alpha-MnMoO4-type chromium(III) vanadate, at 3 GPa
functional: GGA-PBEsol
largest local magnetic moment (spin contribution): 2.579 μB
expt.: CrVO4 (Cmcm) at ambient pressure: ordered moment 2.1 μB (for Cr, 4.2 K)

ZrCrSb in Pnma, orthorhombic
functional: DFT-LDA
largest local magnetic moment (spin contribution): 2.171 μB